Calculated properties

According to r2SCAN+rVV10, SnMgBaS₄ [I4̄] has a mass density of 3.52 g/cc and a cohesive energy Ec of 4.24 eV/atom.
At the r2SCAN level, CoMnTi [Imma] shows a magnetic moment per atom of 1.01 Bohr magnetons per atom.